Calculated properties

| crystal | system | theory | remark | result |
|---|---|---|---|---|
| reaction Rh(C2H4)2(acac)* → Rh(C2H4)(acac)* + C2H4* on Rh(111) precovered with 10.2 H per nm² | 1.57 nm² cell, acac: acetylacetonate | harmonic transition-state theory on rev-vdW-DF2 | this method missed its lab check on clean surfaces' barriers; DFT didn't follow the whole path; may be too fast, as any rise to the separated fragments isn't counted | log10 of the forward rate constant in s⁻¹ at 200 °C 8.7; log10 of the forward rate constant in s⁻¹ at 300 °C 9.7; log10 of the forward rate constant in s⁻¹ at 400 °C 10.4; log10 of the reactive uptake coefficient at 300 °C, excluding site blocking by the layer 0.0 |
| reaction Ir(EtCp)(chd)* → Ir(cyclo[C(CH2CH2)CHCHCHCH])(chd)* + H* on Ir(100) | chd: 1,3-cyclohexadiene | harmonic transition-state theory on r2SCAN+rVV10//rev-vdW-DF2 | the same calculation in rev-vdW-DF2 missed its lab check on barriers; an adsorbed state has a lower form, perhaps behind a barrier | log10 of the forward rate constant in s⁻¹ at 200 °C 9.0; log10 of the forward rate constant in s⁻¹ at 300 °C 9.6; log10 of the forward rate constant in s⁻¹ at 400 °C 10.0 |
| elementary step (CH3)2NNH2* → CH3N(CH2)NH2* + H* on O-covered Ru(0001) with 9.8 preadsorbed O atoms per nm² | slab area 1.02 × 10⁻¹⁴ cm² per cell | harmonic transition-state theory on rev-vdW-DF2 | this method missed its lab check on clean surfaces' barriers; may be too fast, as any rise to the separated fragments isn't counted | log10 of the forward rate constant in s⁻¹ at 200 °C 3.2; log10 of the forward rate constant in s⁻¹ at 300 °C 5.0; log10 of the forward rate constant in s⁻¹ at 400 °C 6.3 |
| reaction MoCp(CO)2(NO)* → Mo(CO)2(NO)* + (Cp)* on Mo(321) precovered with 6.6 CO per nm² | slab area 1.67 × 10⁻¹⁴ cm² per cell | harmonic transition-state theory on RPBE//rev-vdW-DF2 | the layer rearranges into a higher form than its reference, and a lower one may exist; only an estimate, as no saddle converged; may be too fast, as any rise to the separated fragments isn't counted | log10 of the forward rate constant in s⁻¹ at 200 °C -23.6; log10 of the forward rate constant in s⁻¹ at 300 °C -17.1; log10 of the forward rate constant in s⁻¹ at 400 °C -12.5; log10 of the reactive uptake coefficient at 300 °C, excluding site blocking by the layer -25.5 |
| reaction Hf(HN(CH3)2)Cp(NH)* → HfCp(NH)* + HN(CH3)2* on Hf/N-terminated HfN(100) | - | harmonic transition-state theory on RPBE//rev-vdW-DF2 | - | log10 of the forward rate constant in s⁻¹ at 200 °C 10.1; log10 of the forward rate constant in s⁻¹ at 300 °C 10.6; log10 of the forward rate constant in s⁻¹ at 400 °C 10.9; base-10 logarithm of the per-site reverse rate constant in s⁻¹ at 300 °C and unit coverages 4.5 |
| the reaction Ni(iPr-dad)2* → Ni(iPr-dad)* + iPr-dad* on Ni(111) | iPr-dad: 1,4-diisopropyl-1,4-diazabutadiene | harmonic transition-state theory on rev-vdW-DF2 | this method missed its lab check on barriers; the barrier may be far too high, as the path may not begin at the reactant's lowest pose; DFT didn't follow the whole path | log10 of the forward rate constant in s⁻¹ at 200 °C -3.8; log10 of the forward rate constant in s⁻¹ at 300 °C -0.5; log10 of the forward rate constant in s⁻¹ at 400 °C 1.8; base-10 logarithm of the per-site reverse rate constant in s⁻¹ at 300 °C and unit coverages -9.0; log10 of the reactive sticking coefficient at 300 °C 0.0 |
| reaction CH3C(CH2)CH2* → tmm* + H* on Al-terminated NiAl(100) | tmm: trimethylenemethane | harmonic transition-state theory on optB88-vdW//rev-vdW-DF2 | the same calculation in rev-vdW-DF2 missed its lab check on barriers | log10 of the forward rate constant in s⁻¹ at 200 °C 5.7; log10 of the forward rate constant in s⁻¹ at 300 °C 7.0; log10 of the forward rate constant in s⁻¹ at 400 °C 7.9; base-10 logarithm of the per-site reverse rate constant in s⁻¹ at 300 °C and unit coverages 0.5 |
| dissociation of adsorbed SiH3N(CH3)2 into SiH2N(CH3)2* and H* on the Ni/Si-terminated (111) surface of NiSi at a Cp precoverage of 1.9 nm⁻² | slab area 1.54 × 10⁻¹⁴ cm² per cell | harmonic transition-state theory on RPBE//rev-vdW-DF2 | an adsorbed state may be short-lived; the saddle has no imaginary mode on a rigid slab; the saddle is mainly another motion than the bond's breaking; may be too fast, as any rise to the separated fragments isn't counted; the reactant is unbound in this method, so this means little | log10 of the forward rate constant in s⁻¹ at 200 °C 10.8; log10 of the forward rate constant in s⁻¹ at 300 °C 11.1; log10 of the forward rate constant in s⁻¹ at 400 °C 11.3 |